| Crystal | Symmetry | System | lab value | Theory | Remark | Surface energy [J/m2] |
|---|---|---|---|---|---|---|
| Cd2B9N9 | P-1 | (0 0 1) surface | - | r2SCAN meta-GGA | - | 0.05 |
| InPb2Bi | I4/mmm | (1 1 2) surface | - | r2SCAN meta-GGA | - | 0.27 |
| B6TeO12 | R-3 | (10-11) surface | - | r2SCAN meta-GGA | - | 0.82 |
| ordered MgHf0.5Zr1.5N3 | P3m1 | (10-11) surface | - | r2SCAN meta-GGA | - | 1.82 |
| CaNiCuP2 | P4/nmm | (1 0 3) surface, no spin | - | r2SCAN meta-GGA | - | 0.80 |
| YC | C2/m | (2 0 -1) surface | - | r2SCAN+rVV10 | - | 0.87 |
| MgNi2Sn | Fm-3m | (110) surface, no spin | - | r2SCAN meta-GGA | - | 1.13 |
| K3BaMn6Ga2As8 | P-3m1 | (10-11) surface | - | r2SCAN meta-GGA | - | 0.80 |
| CsXeF5 | Pnma | (1 1 2) surface | - | r2SCAN+rVV10 | - | 0.26 |
| α-Bi2O3 | P21/c | (1 0 -1) surface | - | r2SCAN+rVV10 | - | 0.59 |
| Ta9C5 | R-3m | (01-12) surface | - | DFT (PBEsol) | - | 3.05 |
| Gd5Y3O12 | I212121 | (0 0 1) surface | - | r2SCAN meta-GGA | - | 2.14 |
| FeHfTe | F-43m | (1 1 0) surface, no spin | - | r2SCAN meta-GGA | - | 1.62 |
| CaCdSi | F-43m | (110) surface | - | r2SCAN+rVV10 | - | 0.85 |
| face-centered cubic Ag | - | (1 1 1) surface | Ag (Fm-3m): mean surface energy 1.14 J/m² | r2SCAN meta-GGA | - | 0.91 |
| orthorhombic Ag3Sn | - | (0 2 1) surface | - | r2SCAN meta-GGA | - | 0.70 |
| RuGaAl | Fdd2 | (110) surface | - | r2SCAN meta-GGA | - | 2.00 |
| Ta3B2 | P4/mbm | (0 0 1) surface | - | r2SCAN meta-GGA | - | 3.84 |
| ZnCN2 | R-3m | (01-12) surface | - | r2SCAN+rVV10 | - | 0.59 |
| LaScSi2O4N2 | C2/c | (1 1 0) surface | - | r2SCAN meta-GGA | - | 1.06 |
| Sc3B3N | C2/m | (0 2 1) surface | - | DFT (PBEsol) | - | 2.39 |
| MgPdSn | Pnma | (112) surface | - | r2SCAN meta-GGA | - | 0.91 |
| Pd5GaAs | P4/mmm | (2 0 1) surface | - | r2SCAN meta-GGA | - | 1.40 |
| Mg2ZnN2 | I4/mmm | (1 0 0) surface | - | r2SCAN meta-GGA | - | 0.88 |
| perovskite NaMgH3 | - | (0 1 0) surface | - | r2SCAN meta-GGA | - | 0.51 |
| BaCaMg4Bi4 | P-3m1 | (01-14) surface | - | r2SCAN meta-GGA | - | 0.53 |
| Tc5Si3 | I4/mcm | (211) surface | - | DFT (PBEsol) | - | 2.49 |
| KBa3Mn6Ga2As8 | P-3m1 | (10-10) surface | - | r2SCAN meta-GGA | - | 0.68 |
| WO3 | I-42d | (1 0 1) surface | - | r2SCAN+U | perhaps lowered by a distortion | 0.78 |
| Ba2PbSbO6 | R-3 | (10-14) surface | - | r2SCAN meta-GGA | - | 0.69 |
| Tl2NiMnO6 | P21/c | (0 1 0) surface | - | r2SCAN+U | - | 1.24 |
| TiWRu4ZnSn | P4/mmm | (1 0 0) surface | - | r2SCAN meta-GGA | - | 2.35 |